Simulation summary

| Crystal | Case | Theory | Remark | Minimum interatomic distance between Cl of the adsorbed molecule and Hf of the substrate surface [Å] | Minimum interatomic distance between Zr of the adsorbed molecule and O of the substrate surface [Å] | Vertical position of the precursor's Zr atom relative to the topmost non-hydrogen atom of the unperturbed layer, positive above [Å] | net Bader charge of the adsorbed molecule [e] |
|---|---|---|---|---|---|---|---|
| a-HfO2 (6.7 OH/nm²) | ZrCl4 adsorbed on a full inhibitor layer of (dimethylamino)trimethylsilane (bound by SiMe3(NMe2) + H* → SiC3H9* + C2H7N; 2.5 per nm²), A = 1.19 nm² per cell | r2SCAN+rVV10 | one patch of a glass that a learned potential made | 2.88 | 2.16 | -3.2 | -0.12 |